DFT results

At the revPBE0 level, Hf2Pt2TlSb (I-42d) (at the lattice parameters of Hf2Pt2AlSb) shows a computed lowest direct band-gap energy E_dir of 1.768 eV.

According to DD-r²SCANH, GaSeI (C2/m) has a computed lowest direct band-gap energy E_dir of 2.756 eV.

According to TPSS, bismuthinite (Bi2S3) (Pnma) (shear strain of +2.4% between the [010] and [100] directions) has a computed lowest direct band-gap energy E_dir of 1.551 eV. As measured, Bi2S3 (Pnma) has a smallest direct gap of 1.7 eV (electrodeposited film).

According to r²SCAN+rVV10+SOC, ZrSn2S2Se4 (C2/m) (pressure: 1 GPa) has a computed lowest direct band-gap energy E_dir of 0.763 eV.